Simulation summary

With r2SCAN, we obtain for Al2PSb (C2/m) a formation energy per atom of -0.15 eV atom⁻¹. With r2SCAN+rVV10, we obtain for SnTiTe4 (P3m1, trigonal) (-0.75% (0001) biaxial strain) an out-of-plane strain normal to (0001) of 1.167 %. With PBEsol, we obtain for In2Si2S3O3 (P1) (+2% uniaxial strain along [001]) a calculated smallest valence-to-conduction band gap at the same k-point of 1.805 eV. Calculations on Sn2Ta2S7Se (P3m1, trigonal) (+1.5% uniaxial strain parallel to [11-20]) with r2SCAN+D3(BJ) yield a lowest ω_opt(Γ) (< 0 if imaginary) of 17.33 cm-1. With r2SCAN, we obtain for Ba2SiF8 (C2/m, monoclinic) a formation energy per atom of -3.87 eV atom⁻¹. With PET-OMat-S (machine-learned potential), we obtain for Cd3SSeTe (P3m1, trigonal) a G_VRH of 13.86 GPa, a Hill-averaged Young's modulus of 37.50 GPa, an elastic constant C11 of 65.12 GPa, an elastic constant C12 of 31.64 GPa, an elastic constant C13 of 29.30 GPa and an elastic constant C33 of 70.73 GPa. Calculations on Ti4W3Ta2 (P-3m1, trigonal) with PBEsol+DMFT yield a largest screened d-shell local moment in the paramagnetic phase of 0.187 Bohr magnetons, a highest instantaneous on-site magnetic moment of the d electrons of 1.619 Bohr magnetons and a quasi-particle mass in units of the bare band mass of 1.094. With r2SCAN+rVV10, we obtain for Al4Pd5Sc (P4/mmm, tetragonal) a mean atomic volume of 14.8 Å³ per atom.